the gold tin sulfide Au2SnS3 (space group Cmc21) was studied in r2SCAN+rVV10, where its Vzz at the Au nucleus equals -47.9 ×10²¹ V/m², its EFG asymmetry parameter η at the Au site equals 0.29, its Au quadrupolar coupling constant CQ (absolute value) equals 633 MHz and its Au NQR frequency ν_NQR (highest line) equals 321 MHz. the gold gallium silicide AuGaSi (space group C2/m) was studied in r2SCAN, where its Vzz at the Au nucleus equals 20.6 ×10²¹ V/m², its EFG asymmetry parameter η at the Au site equals 0.84, its Au quadrupolar coupling constant CQ (absolute value) equals 273 MHz and its Au NQR frequency ν_NQR (highest line) equals 152 MHz. Y5Ir2O12 (space group C2/m) was studied in r2SCAN, where its absolute local spin moment on Ir including SOC equals 0.47 μB. C6H4Cl2CoN2 (space group Pnma) was studied in r2SCAN+rVV10, where its average on-site plus induced spin moment μs per Co equals 3 μB. Tm on the Hf site (Tm(Hf)) in rutile hafnia (in the growth environment that most promotes this defect) was studied in r2SCAN with HSE06 band edges, where its formation energy at the VBM for charge state 0 equals 2.08 eV and its formation energy at the VBM for charge state -1 equals 2.67 eV. BaAgAuSb2 (space group P4/nmm) was studied in r2SCAN+rVV10, where its Vzz at the Au nucleus equals -12.0 ×10²¹ V/m², its EFG asymmetry parameter η at the Au site equals 0.00, its Au quadrupolar coupling constant CQ (absolute value) equals 159 MHz and its Au NQR frequency ν_NQR (highest line) equals 79.4 MHz. Within r2SCAN, the Fe-Co-Pt compound FeCo2Pt (space group I4/mmm) is found to have a Vzz at the Pt nucleus of -2.71 ×10²¹ V/m² and an EFG asymmetry parameter η at the Pt site of 0.00. Within r2SCAN, MoN in contact with CdTe (110) is found to have a γ_int of 0.60 J/m^2. Within r2SCAN, the Na-Hg-Tl compound NaHg6Tl (space group P4/mmm) is found to have a Vzz at the Tl nucleus of -1.22 ×10²¹ V/m². Within r2SCAN, the Ba-Ca-Zn compound BaCa4Zn (space group P4/mmm) is found to have a Vzz at the Ba nucleus of -8.31 ×10²¹ V/m², a Ba quadrupolar coupling constant CQ (absolute value) of 47.4 MHz, a Ba NQR frequency ν_NQR (highest line) of 23.7 MHz, a Vzz at the Zn nucleus of 0.10 ×10²¹ V/m², a Zn quadrupolar coupling constant CQ (absolute value) of 0.291 MHz and a Zn NQR frequency ν_NQR (highest line) of 0.087 MHz. zinc oxide (space group P63mc) was studied in r2SCAN, where its polaron-renormalised hole mass equals 3.5 m0. Mo2WSe4S2 (space group P3m1) was studied in r2SCAN + spin-orbit coupling (remark: The undoped crystal's own electrons and holes change the coefficient by 10 μV/K or more up to 10¹⁹ per cm³ at 900 K, and the second set's often at heavier doping and lower temperature too. Those values hang on the gap, and on giving electrons and holes the same relaxation time. r2SCAN usually makes a gap too narrow. HSE06 gives these bands a gap of 1.13 eV), where its undoped electrical conductivity over relaxation time along the c axis at 600 K equals 0.00030 ×10¹⁸ per Ω m s and its undoped electrical conductivity over relaxation time along the c axis at 900 K equals 0.0066 ×10¹⁸ per Ω m s.